According to DFT-PBE, ordered Cd0.5Zn0.5Te (P3m1, No. 156) ((0001) biaxial strain, ε = +1%) has a lattice constant a of 4.541 Å, a c lattice constant of 7.391 Å, a mass density of 5.448 g/cm^3, a nearest-neighbor distance averaged over all atoms of 2.731 Å, a shortest Cd–neighbor distance in the first coordination shell of 2.826 Å and a largest Cd–ligand distance in the first coordination shell of 2.850 Å.

According to vdW-DF-cx, HfZr3WC5 (R3m) (+1.5% uniaxial strain along [11-20]) has a computed band-gap energy of 0.00 eV.

At the DFT-PBE level, a two-dimensional crystal of germanium monosulfide (biaxial strain ε_∥ = +3%) (remark: without LO-TO splitting) shows a highest phonon wavenumber at q = 0 (without LO–TO splitting) of 342 1/cm.

According to SevenNet-0 (machine-learned potential), manganese germanium nitride (P3m1, No. 156) ((0001) biaxial strain, ε = +2%) (remark: not the ground state) has a strain energy of 4.133 meV atom⁻¹ and a half-trace of the in-plane stress tensor (compression negative) of 2.765 GPa.

According to DFT (r2SCAN), GeTiO4 (P6_3mc, No. 186) (same cell size and shape as GeSiO4) has a computed min. direct gap of 5.980 eV.

At the PBE+D3(BJ) level, 2H-WSe2 (P63/mmc) (at 1 GPa) shows a volume strain ε_V of -1.830 %.

According to GFN1-xTB (tight binding), Al2PAs (R3m) has a volume per atom of 21.5 Å^3/atom.

At the PET-OMat-S (machine-learned potential) level, NiFeOS (R3m) (remark: doubtful: it relaxed to a cell whose proportions differ from the given one's by over 8%) shows a frequency of the lowest Γ-point optical mode (negative values denote imaginary frequencies) of -25.98 1/cm.

At the DFT (LDA) level, a two-dimensional crystal of HfZrTiSe6 shows a VBM depth below vacuum of 5.62 eV.

According to DFT (r2SCAN), HfTiV2O8 (Cmm2) (+2% biaxial strain in the (010) plane, other dimensions held) has a magnetic moment of 0.17 μ_B/atom.

At the DFT-PBEsol level, fluorite thoria shows a frequency of the lowest Γ-point optical mode (negative values denote imaginary frequencies) of 282.9 1/cm, a mean high-frequency relative permittivity of 4.879, a static refractive index n(0) averaged over directions of 2.209 and a signed birefringence (n_ε − n_ω) of 0.000. Experimentally, it has an electronic permittivity of 4.3 (square of refractive index above lattice frequencies) and a refractive index of 2.135 (single crystal, at 435.8 nm, immersion).

At the DFT (r2SCAN) level, a two-dimensional crystal of GeBiInSe4 shows an electron affinity of 4.99 eV.